Computed values

Calculations on the (112̄0) surface of ordered MgS₀.₈Se₀.₂ (R3m) (thickness t = 6.0 Å) with HSE06 yield a theoretical smallest direct gap of 3.912 eV.
Calculations on a nanosheet of CdI2-type PtSe₂ (2-layer) with PBE yield a theoretical smallest direct gap of 0.791 eV.